DFT results

Compound, Symmetry, Method, Result
MgZn2S3, P3m1, PET-OMAD-S (machine-learned potential), mean atomic volume 20.3 Å³ per atom
Ta2HfW5, Pmm2, PET-OMAD-S (machine-learned potential), min. optical phonon freq. at Γ (imag. as negative) 99.52 cm⁻¹
gamma-TiCu, P4/nmm, PET-OMAD-S (machine-learned potential), min. optical phonon freq. at Γ (imag. as negative) 176.1 cm⁻¹
Ag₂AuTi, "I4/mmm, no. 139", HSEsol, electronic density of states near the Fermi level (within about 0.2 eV) 0.329 states/eV per atom; spin polarization P close to the Fermi level 15.08 %; largest single-site spin moment (m_max) 0.792 Bohr magnetons